First-principles data

Q: What does rev-vdW-DF2 give for a nanosheet of Se1 Te1 W1 (space group P-3m1, #164) (3 layers) (remark: doubtful)?
A: The conduction band minimum below the vacuum level is 3.64 eV.